First-principles data

At the r²SCAN+U level, YMnAlO5 (yttrium manganese aluminum oxide) (Pbam) shows a √⟨u_a²⟩ of Al at 298 K of 0.057 Å, a square root of the b-axis mean-square displacement of Al at 298 K of 0.057 Å, an Al c-axis RMS displacement at 298 K of 0.056 Å, a √⟨u_a²⟩ of O at 298 K of 0.072 Å, a square root of the b-axis mean-square displacement of O at 298 K of 0.067 Å and an O c-axis RMS displacement at 298 K of 0.062 Å.
According to r²SCAN+rVV10, NaLiTe (Pnma) has a √⟨u_a²⟩ of Na at 298 K of 0.149 Å, a square root of the b-axis mean-square displacement of Na at 298 K of 0.152 Å, a Na c-axis RMS displacement at 298 K of 0.158 Å, a √⟨u_a²⟩ of Li at 298 K of 0.154 Å, a square root of the b-axis mean-square displacement of Li at 298 K of 0.141 Å and a Li c-axis RMS displacement at 298 K of 0.142 Å.
According to r2SCAN meta-GGA, SrCaLaBiO6 (Pc) has a √⟨u_a²⟩ of Sr at 298 K of 0.088 Å, a square root of the b-axis mean-square displacement of Sr at 298 K of 0.084 Å, a Sr c-axis RMS displacement at 298 K of 0.093 Å, a √⟨u_a²⟩ of Ca at 298 K of 0.075 Å, a square root of the b-axis mean-square displacement of Ca at 298 K of 0.073 Å and a Ca c-axis RMS displacement at 298 K of 0.077 Å.
At the r2SCAN meta-GGA level, Li5AlS4 (lithium aluminum sulfide) (P2_1/m) shows a √⟨u_a²⟩ of Li at 298 K of 0.161 Å, a square root of the b-axis mean-square displacement of Li at 298 K of 0.166 Å, a Li c-axis RMS displacement at 298 K of 0.162 Å, a √⟨u_a²⟩ of Al at 298 K of 0.096 Å, a square root of the b-axis mean-square displacement of Al at 298 K of 0.104 Å and an Al c-axis RMS displacement at 298 K of 0.107 Å.
According to r²SCAN+rVV10, Ba6IrP2Br3 (C2/m) has a √⟨u_a²⟩ of P at 298 K of 0.106 Å, a square root of the b-axis mean-square displacement of P at 298 K of 0.106 Å, a P c-axis RMS displacement at 298 K of 0.124 Å, a √⟨u_a²⟩ of Br at 298 K of 0.147 Å, a square root of the b-axis mean-square displacement of Br at 298 K of 0.146 Å and a Br c-axis RMS displacement at 298 K of 0.127 Å.
According to r2SCAN meta-GGA, Ba2CuO2Cl (R-3m) has a Ba c-axis RMS displacement at 298 K of 0.125 Å, a root-mean-square displacement of barium perpendicular to the c axis at 298 K of 0.105 Å, a Cu c-axis RMS displacement at 298 K of 0.110 Å, a root-mean-square displacement of copper perpendicular to the c axis at 298 K of 0.125 Å, an O c-axis RMS displacement at 298 K of 0.115 Å and a root-mean-square displacement of oxygen perpendicular to the c axis at 298 K of 0.126 Å.
According to r²SCAN+rVV10, SrYAgTe3 (strontium yttrium silver telluride) (Pnma) has a √⟨u_a²⟩ of Y at 298 K of 0.107 Å, a square root of the b-axis mean-square displacement of Y at 298 K of 0.096 Å, an Y c-axis RMS displacement at 298 K of 0.109 Å, a √⟨u_a²⟩ of Te at 298 K of 0.108 Å, a square root of the b-axis mean-square displacement of Te at 298 K of 0.100 Å and a Te c-axis RMS displacement at 298 K of 0.115 Å.
At the r2SCAN meta-GGA level, Sc2O2(SeO3) (P21/c) shows a √⟨u_a²⟩ of Sc at 298 K of 0.075 Å, a square root of the b-axis mean-square displacement of Sc at 298 K of 0.068 Å, a Sc c-axis RMS displacement at 298 K of 0.067 Å, a √⟨u_a²⟩ of Se at 298 K of 0.071 Å, a square root of the b-axis mean-square displacement of Se at 298 K of 0.090 Å and a Se c-axis RMS displacement at 298 K of 0.076 Å.
At the r2SCAN meta-GGA level, CaGa4O7 (calcium gallium oxide) (C2/c) shows a √⟨u_a²⟩ of Ca at 298 K of 0.097 Å, a square root of the b-axis mean-square displacement of Ca at 298 K of 0.089 Å, a Ca c-axis RMS displacement at 298 K of 0.085 Å, a √⟨u_a²⟩ of Ga at 298 K of 0.084 Å, a square root of the b-axis mean-square displacement of Ga at 298 K of 0.078 Å and a Ga c-axis RMS displacement at 298 K of 0.076 Å.
According to r²SCAN+rVV10, RbDyZnTe3 (rubidium dysprosium zinc telluride) (Cmcm) has a √⟨u_a²⟩ of Zn at 298 K of 0.127 Å, a square root of the b-axis mean-square displacement of Zn at 298 K of 0.146 Å, a Zn c-axis RMS displacement at 298 K of 0.120 Å, a √⟨u_a²⟩ of Te at 298 K of 0.109 Å, a square root of the b-axis mean-square displacement of Te at 298 K of 0.123 Å and a Te c-axis RMS displacement at 298 K of 0.116 Å.
According to r2SCAN meta-GGA, Gd2O2Se (P-3m1) has a Gd c-axis RMS displacement at 298 K of 0.066 Å, a root-mean-square displacement of gadolinium perpendicular to the c axis at 298 K of 0.064 Å, an O c-axis RMS displacement at 298 K of 0.075 Å, a root-mean-square displacement of oxygen perpendicular to the c axis at 298 K of 0.077 Å, a Se c-axis RMS displacement at 298 K of 0.069 Å and a root-mean-square displacement of selenium perpendicular to the c axis at 298 K of 0.076 Å.
According to r2SCAN meta-GGA, Sr4AlTaO8 (strontium aluminum tantalum oxide) (Cmmm) has a √⟨u_a²⟩ of Sr at 298 K of 0.082 Å, a square root of the b-axis mean-square displacement of Sr at 298 K of 0.066 Å, a Sr c-axis RMS displacement at 298 K of 0.081 Å, a √⟨u_a²⟩ of Al at 298 K of 0.057 Å, a square root of the b-axis mean-square displacement of Al at 298 K of 0.071 Å and an Al c-axis RMS displacement at 298 K of 0.057 Å.